| Formula | Case | Functional | Remark | Result |
|---|---|---|---|---|
| amorphous indium zinc oxide with an atomic In:Zn ratio of 1:5 | metal atom (of those within 4 Å) whose 1s level changes most at interstitial H (charge +1) | LAK on r²SCAN geometries | such values missed their lab check; a learned potential made the glass; some sites include a lasting rearrangement of the glass | size of the quadrupole coupling C_Q of ⁶⁷Zn (mean over 25 sites where that is Zn) 25.9 MHz; size of the quadrupole coupling C_Q of ⁶⁷Zn (lowest of 25 sites where that is Zn) 11.5 MHz; size of the quadrupole coupling C_Q of ⁶⁷Zn (highest of 25 sites where that is Zn) 59.0 MHz; scatter (1σ) of the size of the quadrupole coupling C_Q of ⁶⁷Zn (over 25 sites where that is Zn) 14.4 MHz; size of the quadrupole coupling C_Q of ⁶⁷Zn (mean over the 3 sites where it's bonded to 3 O) 55.7 MHz; size of the quadrupole coupling C_Q of ⁶⁷Zn (mean over the 21 sites where it's bonded to 4 O) 21.5 MHz |
| amorphous oxide with a metal composition of In:Ga:Zn = 4:1:1 | metal atom (of those within 4 Å) whose 1s level changes most at an O vacancy (charge +2) | HSE06 on r²SCAN geometries | such values missed their lab check; a learned potential made the glass; some sites include a lasting rearrangement of the glass | size of the quadrupole coupling C_Q of ⁶⁷Zn (mean over 7 sites where that is Zn) 33.2 MHz; size of the quadrupole coupling C_Q of ⁶⁷Zn (lowest of 7 sites where that is Zn) 17.4 MHz; size of the quadrupole coupling C_Q of ⁶⁷Zn (highest of 7 sites where that is Zn) 53.5 MHz; scatter (1σ) of the size of the quadrupole coupling C_Q of ⁶⁷Zn (over 7 sites where that is Zn) 14.0 MHz |
| amorphous Ga-Zn oxide (Ga:Zn = 2:1) | nearest metal to an H on metal at interstitial H (charge -1) | DFT (r2SCAN) | such values missed their lab check; a learned potential made the glass; some sites include a lasting rearrangement of the glass; most sites probably have a lower form | size of the quadrupole coupling C_Q of ⁶⁷Zn (mean over 8 sites where that is Zn) 22.3 MHz; size of the quadrupole coupling C_Q of ⁶⁷Zn (lowest of 8 sites where that is Zn) 12.0 MHz; size of the quadrupole coupling C_Q of ⁶⁷Zn (highest of 8 sites where that is Zn) 56.6 MHz; scatter (1σ) of the size of the quadrupole coupling C_Q of ⁶⁷Zn (over 8 sites where that is Zn) 14.6 MHz; size of the quadrupole coupling C_Q of ⁷¹Ga (mean over 24 sites where that is Ga) 21.0 MHz; size of the quadrupole coupling C_Q of ⁷¹Ga (lowest of 24 sites where that is Ga) 9.8 MHz |
| amorphous oxide with a metal composition of In:Ga:Zn = 2:1:2 | nearest metal to an H on metal at an O vacancy holding one H (charge -1; with two electrons trapped on metals) | HSE06 on r²SCAN geometries | such values missed their lab check; a learned potential made the glass; some sites may ionize in a larger cell; most sites are probably less stable than at charge +1 | size of the quadrupole coupling C_Q of ⁶⁷Zn (mean over 7 sites where that is Zn) 24.8 MHz; size of the quadrupole coupling C_Q of ⁶⁷Zn (lowest of 7 sites where that is Zn) 7.6 MHz; size of the quadrupole coupling C_Q of ⁶⁷Zn (highest of 7 sites where that is Zn) 33.3 MHz; scatter (1σ) of the size of the quadrupole coupling C_Q of ⁶⁷Zn (over 7 sites where that is Zn) 9.8 MHz |
| amorphous oxide with a metal composition of In:Ga:Zn = 2:1:3 | nearest metal to an H on metal at an O vacancy holding two H (charge 0) | LAK on r²SCAN geometries | such values missed their lab check; a learned potential made the glass | size of the quadrupole coupling C_Q of ⁶⁷Zn (mean over 6 sites where that is Zn) 28.4 MHz; size of the quadrupole coupling C_Q of ⁶⁷Zn (lowest of 6 sites where that is Zn) 10.5 MHz; size of the quadrupole coupling C_Q of ⁶⁷Zn (highest of 6 sites where that is Zn) 58.6 MHz; scatter (1σ) of the size of the quadrupole coupling C_Q of ⁶⁷Zn (over 6 sites where that is Zn) 16.1 MHz |
| amorphous indium zinc oxide with an atomic In:Zn ratio of 1:3 | metal atom (of those within 4 Å) whose 1s level changes most at interstitial H (charge +1) | LAK on r²SCAN geometries | such values missed their lab check; a learned potential made the glass; some sites include a lasting rearrangement of the glass | size of the quadrupole coupling C_Q of ⁶⁷Zn (mean over 25 sites where that is Zn) 27.4 MHz; size of the quadrupole coupling C_Q of ⁶⁷Zn (lowest of 25 sites where that is Zn) 7.8 MHz; size of the quadrupole coupling C_Q of ⁶⁷Zn (highest of 25 sites where that is Zn) 57.5 MHz; scatter (1σ) of the size of the quadrupole coupling C_Q of ⁶⁷Zn (over 25 sites where that is Zn) 14.7 MHz; size of the quadrupole coupling C_Q of ⁶⁷Zn (mean over the 5 sites where it's bonded to 3 O) 50.7 MHz; size of the quadrupole coupling C_Q of ⁶⁷Zn (mean over the 20 sites where it's bonded to 4 O) 21.5 MHz |
| amorphous indium zinc oxide with an atomic In:Zn ratio of 2:1 | metal atom (of those within 4 Å) whose 1s level changes most at interstitial H (charge +1) | DFT (r2SCAN) | such values missed their lab check; a learned potential made the glass; some sites aren't minima in HSE06; some sites include a lasting rearrangement of the glass | size of the quadrupole coupling C_Q of ⁶⁷Zn (mean over 14 sites where that is Zn) 26.2 MHz; size of the quadrupole coupling C_Q of ⁶⁷Zn (lowest of 14 sites where that is Zn) 11.7 MHz; size of the quadrupole coupling C_Q of ⁶⁷Zn (highest of 14 sites where that is Zn) 49.2 MHz; scatter (1σ) of the size of the quadrupole coupling C_Q of ⁶⁷Zn (over 14 sites where that is Zn) 10.4 MHz; size of the quadrupole coupling C_Q of ⁶⁷Zn (mean over the 9 sites where it's bonded to 4 O) 26.3 MHz; size of the quadrupole coupling C_Q of ⁶⁷Zn (mean over the 4 sites where it's bonded to 5 O) 20.3 MHz |
| amorphous In-Ga-Zn oxide (In:Ga:Zn = 1:1:4) | metal atom (of those within 4 Å) whose 1s level changes most at an O vacancy (charge +2) | DFT (r2SCAN) | such values missed their lab check; a learned potential made the glass; some sites include a lasting rearrangement of the glass | size of the quadrupole coupling C_Q of ⁶⁷Zn (mean over 17 sites where that is Zn) 46.2 MHz; size of the quadrupole coupling C_Q of ⁶⁷Zn (lowest of 17 sites where that is Zn) 19.0 MHz; size of the quadrupole coupling C_Q of ⁶⁷Zn (highest of 17 sites where that is Zn) 55.3 MHz; scatter (1σ) of the size of the quadrupole coupling C_Q of ⁶⁷Zn (over 17 sites where that is Zn) 10.5 MHz; size of the quadrupole coupling C_Q of ⁶⁷Zn (mean over the 13 sites where it's bonded to 3 O) 50.6 MHz |